| Formula | Space group | System | Theory | Remark | Surface energy γ [J/m²] |
|---|---|---|---|---|---|
| Sc2CuGe | P2_1/m, monoclinic | (012) face | DFT (r2SCAN) | - | 1.22 |
| Pb8HfZr4Ti3O24 | I4mm | (101) surface | DFT (r2SCAN) | perhaps lowered by a distortion | 0.99 |
| Na7Sr8Mn8SnH48 | Cm | (1-10) surface | DFT (r2SCAN) | - | 0.40 |
| VCr2B4 | Immm, orthorhombic | (001) face, treated as non-magnetic | DFT (r2SCAN) | - | 3.36 |
| antiperovskite Fe3CuN | - | (111) face | DFT (r2SCAN) | - | 1.96 |
| Ca3Al3N5 | P-1 | (100) surface | DFT (r2SCAN) | - | 1.36 |
| Tb3Se4 | I-43d, cubic | (321) face | r2SCAN+rVV10 | - | 0.80 |
| bismuth copper selenium oxide | P4/nmm, tetragonal | (100) face | r2SCAN+rVV10 | - | 0.70 |
| Ag2PbHgSe2S2 | C2, monoclinic | (001) face | r2SCAN+rVV10 | - | 0.31 |
| ZrAl2Ge | I4/mmm, tetragonal | (001) face | DFT (r2SCAN) | - | 1.27 |
| Ba2MgC6O6N6 | R-3 | (10-11) surface | DFT (r2SCAN) | perhaps lowered by a distortion | 0.51 |
| PaFeAl | C2/m, monoclinic | (310) face, treated as non-magnetic | DFT (r2SCAN) | - | 1.60 |
| Tl2BiTe3 | Immm, orthorhombic | (001) face | RPBE | - | 0.03 |
| Ag2AlBS4 | I-4, tetragonal | (102) face | DFT (r2SCAN) | - | 0.48 |
| Sr3BiN | P6_3/mmc, hexagonal | (10-10) face | DFT (r2SCAN) | - | 0.54 |
| Ta4W | I4/m, tetragonal | (310) face | DFT (PBEsol) | - | 2.82 |
| AgZnInTe3 | C222_1, orthorhombic | (100) face | DFT (r2SCAN) | - | 0.33 |
| G-phase V6Ni16Si7 | - | (100) face | DFT (r2SCAN) | - | 2.42 |
| PbTi2O6 | C2/m, monoclinic | (10-1) face | DFT (r2SCAN) | - | 0.84 |
| Cu2HgSnTe4 | I-4, tetragonal | (112) face | r2SCAN+rVV10 | - | 0.44 |
| Ca3Au | Pnma | (031) surface | DFT (r2SCAN) | - | 0.53 |
| ZrTiIr | Pnma | (112) surface | DFT (r2SCAN) | - | 2.06 |
| sulvanite-type Cu3VTe4 | P-43m | (100) surface | r2SCAN+rVV10 | may be polar | 0.66 |
| CdFeO3 | Pnma, orthorhombic | (010) face | DFT (r2SCAN) | - | 1.07 |